{"compound": "BaPtCu", "space_group": "P-6m2", "method": "r2SCAN", "CIELAB lightness L*": 71, "redness (a*)": -2, "colour coordinate b*": -2, "chroma in the CIE L*a*b* colour space": 3}